Simulation summary

formula & space group & case & method & remark & result \\
\hline
L10 FeNi & - & (110) slab, d_slab = 3.5 Å & AM05 & - & density of states within about 0.2 eV of the Fermi energy 1.038 states/eV per atom; DOS spin polarization near E_F -61.11 %; highest spin moment of any atom 2.873 μ_B \\
RbKBrI & P4/mmm, no. 123 & (110) slab, d_slab = 10.6 Å & HSE03 & - & electron affinity (EA) 1.6 eV \\
Zr3CN2 & P-3m1, no. 164 & neutral N antisite on the C site (N_C), 36-atom cell, chemical potentials of the pure elements & PET-MAD-S 1.6 (machine-learned potential) & - & energy of formation -1.7 eV \\
fcc Co & - & (110) slab, d_slab = 20.0 Å & DFT (PBE) & - & density of states at the Fermi energy 1.180 states/eV per atom; DOS spin polarization near E_F -74.27 %; highest spin moment of any atom 1.885 μ_B \\
SrCu2O3 & Pmmn, no. 59 & (100) slab, d_slab = 7.9 Å & PBE+D3 & doubtful: the gap is so narrow that the bands may be crossed or inverted & calculated E_gap 0.0 eV \\
tetragonal perovskite PbTiO3 & - & N on the O site (N_O) (1-fold site), x_N = 8.33% & PBEsol+U & - & calculated widest gap in the density of states around E_F 2.054 eV; calculated electronic gap between occupied and empty levels 0.000 eV \\
VAsBr & P3m1 & sheet, 2 layers & MS2 & - & magnetic moment 0.4 μ_B/atom \\
CsOs2O6 & I4_1/amd, no. 141 & Cl on the O site (Cl_O), 1/24 substitution & DFT (PBE) & doubtful: it includes the strain energy of another functional's geometry & substitution energy E_sub 1.2 eV \\
W2S3Se & Pm, no. 6 & 2D sheet, 1L & DFT-LDA & doubtful: it includes the strain energy of another functional's geometry & enthalpy of formation -0.9 eV/atom \\
In5P3As2 & I-4m2, no. 119 & - & PET-OMat-S (machine-learned potential) & without LO-TO splitting & highest-frequency Γ mode without LO–TO splitting 305 cm^-1 \\
Al2Ni & P-3m1, no. 164 & (11-20) slab, d_slab = 9.7 Å & MACE-MPA-0 (machine-learned potential) & - & γ_surf 1.3 J/m^2 \\
In2Ga2ScAlN6 & P1, no. 1 & - & DFT-LDA & - & ρ_calc 5.768 g cm⁻³; mean nearest-neighbour (NN) spacing 1.955 Å; lattice parameter along the a axis 5.306 Å; lattice parameter b 5.728 Å; unit-cell edge length c 5.739 Å; Al–neighbour distance averaged over the 4 closest atoms 1.896 Å \\